First-principles data

surface step Al(CH$_3$CH(CH$_2$)CH$_3$)2* + CuCl* → Al(CH$_3$CH(CH$_2$)CH$_3$)2Cl* + Cu* at θ-CuAl$_2$ (101), Al/Cu termination
functional: rev-vdW-DF2
remark: the saddle is only one stage's, and another may be higher; DFT didn't follow the whole path
Cu-Cl distance in the transition state (breaking bond): 2.92 Å
Al-Cl distance in the transition state (forming bond): 2.54 Å
magnitude of the transition state's imaginary frequency (rigid slab): 26 cm-1
net Bader charge on the adsorbate in the transition state: -1.15 e
zero-point correction to the forward barrier: 0.01 eV